DFT results

Task: estimate the r2SCAN+rVV10 result for a slab model of the orthorhombic Pca21 HfO2 (001) surface (free-standing, 6 cation layers) (c as the polar axis, negative surface decorated with H⁺ and positive surface with OH⁻, 1 of each per 1×2 cell of area 52 Å²) (remark: not checked against measurements).
Answer: change from the bulk in the spacing between cation layers 1 and 2 (counted from the polarization's positive face) -1.7 %, change from the bulk in the spacing between cation layers 2 and 3 (counted from the polarization's positive face) 1.9 %, change from the bulk in the spacing between cation layers 3 and 4 (counted from the polarization's positive face) 0.5 %, change from the bulk in the spacing between cation layers 4 and 5 (counted from the polarization's positive face) 3.0 % and change from the bulk in the spacing between cation layers 5 and 6 (counted from the polarization's positive face) 0.5 %

Q: What does r2SCAN+rVV10 give for a vacuum-separated ZrO2 (111) slab containing 5 cation layers and constructed from the monoclinic structure (space group P21/c) (with 1 × (3 O → 2 N) substitution on each surface per 49 Å² cell) (remark: not checked against measurements)?
A: The change from the bulk in the spacing between cation layers 1 and 2 (counted from the surface, mean of both faces) is -0.8 % and the change from the bulk in the spacing between cation layers 2 and 3 (counted from the surface, mean of both faces) is 0.2 %.

Task: estimate the r2SCAN+rVV10 result for a free-standing (011) film of 8 cation layers cut from polar orthorhombic (Pca21) Hf0.5Zr0.5O2 (polar axis c, Hf and Zr in alternate planes, with 3 × (O replaced by NH) on each face per 37 Å² cell) (remark: not checked against measurements; it may have no barrier to the lower form; only metastable).
Answer: change from the bulk in the spacing between cation layers 1 and 2 (counted from the polarization's positive face) -15.4 %, change from the bulk in the spacing between cation layers 2 and 3 (counted from the polarization's positive face) 4.8 %, change from the bulk in the spacing between cation layers 3 and 4 (counted from the polarization's positive face) 5.0 %, change from the bulk in the spacing between cation layers 4 and 5 (counted from the polarization's positive face) -1.2 %, change from the bulk in the spacing between cation layers 5 and 6 (counted from the polarization's positive face) -2.1 % and change from the bulk in the spacing between cation layers 6 and 7 (counted from the polarization's positive face) 5.6 %

Q: What does r2SCAN+rVV10 give for a free-standing brookite TiO2(010) slab with 6 cation layers (indexed with a = 9.2 Å, b = 5.4 Å, c = 5.1 Å, no adsorbates) (remark: this method missed its lab check)?
A: The change from the bulk in the spacing between cation layers 1 and 2 (counted from the surface, mean of both faces) is -1.1 %, the change from the bulk in the spacing between cation layers 2 and 3 (counted from the surface, mean of both faces) is 0.0 % and the change from the bulk in the spacing between cation layers 3 and 4 (counted from the surface, mean of both faces) is -0.1 %.